Computed values

| crystal | space group | system | theory | remark | result | observed |
|---|---|---|---|---|---|---|
| CdTeMoO$_{6}$ | - | free-standing 2D crystal | HSE06@PBE | - | electron affinity (EA) 4.22 eV | - |
| baddeleyite-type TiO$_{2}$ | P2$_{1}$/c, monoclinic | (001) biaxial strain, ε$_{∥}$ = +1.6%, ε$_{⊥}$ = 0 | DFT (PBEsol) | doubtful | hole effective mass m$_{h}$* harmonically averaged over directions 2.435 m₀ | unstrained TiO2 (anatase, I41/amd): hole mass = 0.8 m_e (298 K) |